First-principles data

Crystal & System & Functional & Remark & Q$_{Bader}$ of Si (ground state) [e] & net Bader charge of the core-ionized silicon atom, core-hole charge included [e] & Extra electrons in the adsorbate's Bader volumes with the core hole relative to the ground state (overestimate of charge transfer) \\
\hline
amorphous SiO$_2$ surface with OH at an areal density of 4.1 nm⁻² & Si atom (in Cl5Si2; bonded to 2 Cl and Si, and to O of the surface) of the adsorbed product of the step O-H* + Si2Cl6 → O-Si(SiCl3)Cl2* + HCl (SiCl3 = trichlorosilyl), 0.69 nm⁻² coverage & r2SCAN on r2SCAN+rVV10 geometries & one small patch, and a learned potential made the glass; the surface is metastable, as it has a lower form; the product may have lower forms & 2.40 & 1.70 & 0.21 \\